Calculated properties

With PBEsol, we obtain for PdIn (space group Pm-3m) an average volume per atom of 17.1 Å³/atom.
Calculations on TiCu$_{3}$O$_{4}$ (space group C2/m, #12) with r2SCAN+U yield an average volume per atom of 11.9 Å³/atom.